{"formula": "P at the Σ5 (310)[001] symmetric tilt grain boundary in bcc Mo", "case": "most stable interstitial site, one solute atom per 0.78 nm²", "xc": "r²SCAN", "remark": "this method missed its lab check", "segregation energy relative to a substitutional site in bulk Mo (negative = favorable segregation) [eV]": -1.62}